First-principles data

Pr2(HPO3)3·H2O (P21/c), H vacancy, site 4e at 0.14 0.75 0.33, in equilibrium with the phases into which the crystal would decompose
functional: r2SCAN with HSE06 band edges
formation energy (EF = Eg/2): 1.75 eV

Na2CuH3 (Cmce), Mg substitutional on Na (MgNa), site 8f at 0 0.15 0.57, in equilibrium with the phases into which the crystal would decompose
functional: r2SCAN with HSE06 band edges
formation energy (EF = Eg/2): 0.87 eV

K5Na3Mo4O16 (P1), O self-interstitial (O_i), in the growth that favours it most
functional: r2SCAN with HSE06 band edges
formation energy (EF = Eg/2): 1.94 eV

cubic tin dioxide (Pa-3), interstitial Li (Li_i), in the growth that favours it most
functional: r2SCAN with HSE06 band edges
formation energy (EF = Eg/2): 0.62 eV

ordered SrSe0.2S0.8 (C2/m), Cr substitutional on Sr (CrSr), site 4i at 0.2 0 0.8, in the growth that favours it most
functional: r2SCAN+rVV10 with HSE06 band edges
formation energy (EF = Eg/2): 1.38 eV

anorpiment (arsenic(III) sulfide), Ge substitutional on As (GeAs), site 2i at 0.06 0.14 0.33, in the growth that favours it most
functional: r2SCAN+rVV10 with HSE06 band edges
formation energy (EF = Eg/2): 0.76 eV

Na3SiSe4 (P21/c), As substitutional on Se (AsSe), site 4e at 0.48 0.15 0.22, in the growth that favours it most
functional: r2SCAN+rVV10 with HSE06 band edges
formation energy (EF = Eg/2): 1.40 eV

gamma-tantalum oxynitride, O monovacancy (VO), site 4i at 0.14 0 0.51, in the growth that favours it most
functional: r2SCAN with HSE06 band edges
formation energy (EF = Eg/2): -0.01 eV

Nb3TeI7 (P3m1), I monovacancy (VI), site 3d at 0.5 0.5 0.22, in equilibrium with the phases into which the crystal would decompose
functional: r2SCAN+rVV10 with HSE06 band edges
formation energy (EF = Eg/2): 1.07 eV

CaZnOS (P63mc), O vacancy, in the growth that favours it most
functional: r2SCAN with HSE06 band edges
remark: further charges may be stable
formation energy (EF = Eg/2): 1.64 eV

zinc-blende indium arsenide (F-43m), P substitutional on In (PIn), in the growth that favours it most
functional: r2SCAN+rVV10 with HSE06 band edges
remark: further charges may be stable
formation energy (EF = Eg/2): 1.26 eV

X2 phase YSO, Al substitutional on Si (AlSi), in the growth that favours it most
functional: r2SCAN with HSE06 band edges
formation energy (EF = Eg/2): -0.01 eV

BaWTeO5F2 (P21/c), Sb on Te's site, in the growth that favours it most
functional: r2SCAN with HSE06 band edges
formation energy (EF = Eg/2): 0.73 eV

alpha-aluminum oxide, Si substitutional on Al (SiAl), in the growth that favours it most
functional: r2SCAN with HSE06 band edges
formation energy (EF = Eg/2): 0.72 eV

Mg3ZnO4 (Cmmm), interstitial O, in the growth that favours it most
functional: r2SCAN with HSE06 band edges
formation energy (EF = Eg/2): 3.56 eV

IrF3 (iridium trifluoride) (R-3c), Tm substitutional on Ir (TmIr), in the growth that favours it most
functional: r2SCAN with HSE06 band edges
formation energy (EF = Eg/2): 0.81 eV